1. triclinic ordered GeSe$_{0.75}$S$_{0.25}$ (P$\bar{1}$), Nb$_{Ge}$, an ordered alloy, on the 2i site with 1 S + 2 Se neighbours at a mean 2.53 Å: HSE06 (remark: less sure for a partly filled d or f shell) charge-state transition level (+1/0) referenced to the VBM 0.58 eV, charge-state transition level (+1/0) under the CBM 0.88 eV, charge-state transition level (0/−1) referenced to the VBM 1.26 eV, charge-state transition level (0/−1) under the CBM 0.21 eV